## monoclinic Pd$_{5}$B$_{2}$(100) on top of CaF2-type NiSi$_{2}$(110)
r²SCAN+rVV10 results
ideal work of separation (W$_{sep}$): 3.09 J/m^2
shortest interfacial contact distance: 2.36 angstrom
work function difference (Pd$_{5}$B$_{2}$ minus NiSi$_{2}$): -0.236 eV

## cubic HfC(100) on top of α-Ga(001)
r²SCAN+rVV10 results
ideal work of separation (W$_{sep}$): 1.71 J/m^2
shortest interfacial contact distance: 2.04 angstrom
work function difference (HfC minus Ga): -0.0239 eV

## tetragonal CaO$_{2}$(001) deposited on cubic SrTiO$_{3}$(110)
r²SCAN+rVV10 with HSE06 band edges results
valence-band edge of CaO$_{2}$ above that of SrTiO$_{3}$: -0.347 eV
conduction-band edge of CaO$_{2}$ above that of SrTiO$_{3}$: 1.43 eV

## cubic ZnGa$_{2}$O$_{4}$(110) deposited on cubic ScNiSb(110)
r²SCAN+rVV10 with HSE06 band edges results
valence-band edge of ZnGa$_{2}$O$_{4}$ above that of ScNiSb: -3.66 eV
conduction-band edge of ZnGa$_{2}$O$_{4}$ above that of ScNiSb: 0.403 eV